## kesterite Cu2ZnSnSe4 (space group I-4), -3% uniaxial strain along [100], other dimensions held
r²SCAN results
energy relative to the unstrained cell: 6.011 meV/atom
uniaxial stress, positive in tension: -2.708 GPa